First-principles data

* MnP-type nickel monogermanide, (010) slab, film thickness 5.2 Å: PBE+rVV10L density of states within about 0.4 eV of the Fermi energy 0.575 states/eV per atom
* Ga₂SeS, 2D form: HSE06 theoretical largest spacing between adjacent energy levels near the Fermi level 2.947 eV, theoretical energy of the lowest unoccupied state relative to the highest occupied state 2.947 eV
* SnGe [F-43m], (110) surface, 4.4 Å film, hydrogen-capped: PBEsol E_vac − E_CBM 3.5 eV
* monoclinic InGa₃Al₂N₆ [Cm]: PBE lattice constant a 16.89 angstrom, b-axis length 3.236 angstrom, unit-cell parameter c 5.282 angstrom, density 5.314 g/cc, average nearest-neighbor distance ⟨d_NN⟩ 1.940 angstrom, conventional-cell β 90.05 degrees
* Ga3AlP4 [Amm2]: PBEsol (remark: doubtful) effective mass of electrons 0.41 m_0
* CdHgZn2S4 [Pm]: MACE-MPA-0+D3(BJ) (machine-learned potential) ΔH_f -0.6 eV/atom
* orthorhombic Zn₂Al₃ [Immm], (010) slab, film thickness 7.1 Å: PBE+D3 theoretical bandgap 0.0 eV
* Ga2TeSe [R3m], sheet, 2 layers: rev-vdW-DF2 (remark: doubtful) ionization potential 5.0 eV
* monoclinic In₃Sn [Cm], (010) slab, film thickness 8.3 Å: r2SCAN+D3(BJ)+SOC (remark: doubtful: it includes the strain energy of another functional's geometry) E_surf 0.4 J/m^2
* BeAlB, film with its surfaces parallel to the (110) planes, thickness ≈ 9 Å, Tl substituted for the outermost Al: PBEsol work function φ 4.5 eV
* MoCo2B4, (001) film, about 12 Å thick, with Fe for the outermost Co: LDA work function φ 5.1 eV
* tetragonal Sn₂TeSe [P4/mmm]: r2SCAN (remark: doubtful) G_VRH 30.32 GPa, VRH Young's modulus 75.39 GPa, Poisson's ratio (Voigt–Reuss–Hill average) 0.243, longitudinal sound velocity v_l (polycrystalline) 3.800 km/s, aggregate shear-wave velocity V_S 2.214 km/s, Debye temperature from elastic constants 235.9 K